crystal & space group & system & theory & vacuum work function [eV] \\
\hline
Zr₅Ga₃ & - & (101)-cut slab, about 7 Å thick, with Al for the outermost Ga & N12 & 3.50 \\
La₈Ag₂Al(110) & C2/m, no. 12 & 9.8 Å film & PBEsol & 2.82 \\